Simulation summary

We ran HSE06+D3 on ordered WBr1.5Cl1.5 in P-62m and found that its formation enthalpy is -0.63 eV/atom. When cubic perovskite KMnCl3 is calculated with r2SCAN+U, the V/N is 25.4 Å³/atom. We ran r2SCAN+rVV10 on ScHf2Cl7 in P312 and found that its formation enthalpy is -2.11 eV/atom. We ran DFT (PBE) on TaCoSi in Pnma and found that its shear modulus is 134.5 GPa and its E is 338 GPa.